When AlO₃Y (Pmc2₁, #26) is calculated with r2SCAN+rVV10, the CBM effective mass is 0.86 m_e.
We ran r²SCAN on AlCTi₂ (R-3m, #166) and found that its resistivity ρ at 300 K is 14 uOhm cm. As measured, AlCTi2 (P63/mmc) has a resistivity of 40 μΩ cm (ceramic).
We ran PET-OMAD-S+D3(BJ) (machine-learned potential) on In₂PSb (R3m, #160) and found that its volume is 29 A^3/atom.
When In₅Sn (Cmmm, #65) is calculated with PET-OMAD-S (machine-learned potential), the wavenumber of the lowest-lying optical phonon at the Brillouin zone centre (negative if imaginary) is 38.96 1/cm.
We ran LDA on Br₄Cl₂HfK₂ (C2/m, #12) (remark: doubtful: it includes the strain energy of another functional's geometry) and found that its E_form is -2.0 eV atom⁻¹.
When InO₄Ta (Cmmm, #65) (+3% shear strain between [010] and [100]) is calculated with HSE06, the computed direct band gap is 4.157 eV.
When wurtzite BeS (P63mc) (+0.75% biaxial strain in the (11-20) plane) is calculated with PBEsol on HSE06 bands+SOC (remark: doubtful), the directionally averaged electron mobility at 300 K is 495.2 cm²/(V s), the mean μ_e in the strained plane at 300 K is 533.6 cm²/(V s) and the electron mobility μ_e normal to the strain plane at 300 K is 418.5 cm²/(V s).
When bcc Ta (+1.2% uniaxial strain along [111]) is calculated with PBEsol, the resistivity ρ at 300 K is 13 uOhm cm. Experimentally, unstrained Ta (bcc, Im-3m) has a resistivity of 12.5 μΩ cm (298 K).